Computed values

| compound | space group | method | remark | result |
|---|---|---|---|---|
| Cs2WBr4Cl2 | C2/m | HSE06 | - | calculated band gap 1.22 eV |
| Ca3MnFe2O8 | P2_1 | r2SCAN+U | - | elastic tensor component C46 -1.1 GPa |
| CoRh6Pt | C2/m | r2SCAN | - | bare plasma frequency ωpl 3.85 eV; root mean square (RMS) electron velocity on the Fermi surface 2.50 ×10⁵ m/s; interconnect figure of merit ρλ 9.41 ×10⁻¹⁶ Ω m²; lowest plasma frequency ωp 3.58 eV; largest intraband plasma frequency 4.08 eV; figure of merit ρλ along the optimal transport axis 8.66 ×10⁻¹⁶ Ω m² |
| Ba5Gd8Zn4O21 | I4/m | HSE06 | - | calculated smallest direct band-gap energy Eg,dir 4.77 eV |
| Zr2Rh4Ir2B | I4/mmm | r2SCAN | metallic, and in good metals electrons carry most of the heat | Pugh's ratio B/G 2.06; longitudinal wave velocity 5.76 km/s; transverse sound velocity 3.13 km/s; average sound velocity 3.49 km/s; θ_Debye 427 K; lower limit of lattice thermal conductivity 1.1 W/m·K |
| BaCaGa3 | Cmcm | r2SCAN | - | absorptive part of the interband relative permittivity at 3 eV 9.7; absorptive part of the interband relative permittivity at 5 eV 6.8 |
| CaLa3Ir8 | R3m | r2SCAN | - | absorptive part of the interband relative permittivity at 0.5 eV 71; absorptive part of the interband relative permittivity at 0.75 eV 66; absorptive part of the interband relative permittivity at 1 eV 55; absorptive part of the interband relative permittivity at 1.25 eV 61; absorptive part of the interband relative permittivity at 1.5 eV 58; absorptive part of the interband relative permittivity at 2 eV 34 |
| VRh2Ir8 | C2/m | r2SCAN | - | principal component of the electric field gradient at the vanadium site 0.39 ×10²¹ V/m²; asymmetry parameter η of the V EFG tensor 0.12; abs(CQ) for V 0.495 MHz; highest-frequency V NQR line 0.106 MHz; principal component of the electric field gradient at the rhodium site 0.92 ×10²¹ V/m²; asymmetry parameter η of the Rh EFG tensor 0.74 |
| Ba2Pd6Sb | C2/m | r2SCAN | - | N(EF) with SOC 0.59 per eV per atom |
| Au8In2Sn | Immm | r2SCAN | - | absorptive part of the interband relative permittivity at 3 eV 8.3; absorptive part of the interband relative permittivity at 5 eV 4.6 |
| ZrTi2Ni9 | R-3m | r2SCAN | - | ⟨q_Bader⟩(Zr) 1.56 e; ⟨q_Bader⟩(Ti) 1.48 e; ⟨q_Bader⟩(Ni) -0.50 e |
| VWRhIr | I-4m2 | r2SCAN | - | reflectivity (450 nm) 60 %; reflectivity (550 nm) 63 %; reflectivity (633 nm) 61 %; reflectivity (650 nm) 61 % |
| Cu6AuZn12 | R-3 | r2SCAN | - | N(EF) with SOC 0.23 per eV per atom |
| LaHfCu | P4/nmm | r2SCAN | - | La 5d orbital occupancy per atom 2.4; occupied La 5d band center relative to the Fermi level -1.19 eV; La 4f orbital occupancy per atom 0.1; occupied La 4f band center relative to the Fermi level -1.00 eV; Hf 5d orbital occupancy per atom 3.1; occupied Hf 5d band center relative to the Fermi level -1.82 eV |
| TiPtZn | P6_3/mmc | r2SCAN | - | bare plasma frequency ωpl 3.83 eV; root mean square (RMS) electron velocity on the Fermi surface 4.40 ×10⁵ m/s; interconnect figure of merit ρλ 16.2 ×10⁻¹⁶ Ω m²; lowest plasma frequency ωp 3.49 eV; largest intraband plasma frequency 3.99 eV; figure of merit ρλ along the optimal transport axis 14.8 ×10⁻¹⁶ Ω m² |
| C12H12N2O5 | P-1 | r2SCAN+rVV10 | - | E_f -0.19 eV atom⁻¹ |
| Ba2RhPtGa6 | R-3m | r2SCAN | - | volume-normalised absorption cross-section of a small spherical particle in water over 400–700 nm 15 μm²/μm³; volume-normalised absorption cross-section of a small spherical particle in water over 700–1350 nm 4.6 μm²/μm³ |
| Lu3IrO7 | P2_1/m | r2SCAN | - | elastic tensor component C46 -11.6 GPa |
| CaLa3Sn2 | Ibam | r2SCAN | - | fractional change in magnetic moment per fractional change in volume 0.22; bulk modulus 44.2 GPa |
| Sc4Co4Ge7 | I4/mmm | r2SCAN | - | maximum sphere-projected spin moment 0.77 μ_B; ΔE (lowest non-altermagnetic order minus lowest altermagnetic order) -8.5 meV per magnetic atom |
| BaCaMgTe3 | Cmcm | HSE06 | - | calculated band gap 2.18 eV |
| KCa2(HPO4)(H2PO4)3·2H2O | P1 | r2SCAN | - | energy above the convex hull 1 meV atom⁻¹; E_coh 4.63 eV atom⁻¹; calculated density 2.37 g/cc |
| Rb4IrF10 | I4/m | HSE06 | - | calculated energy gap for one spin direction 4.80 eV |
| C8H14CuO12 | P2_1 | r2SCAN+rVV10 | - | site-resolved magnetic moment (Cu) 0.72 μ_B |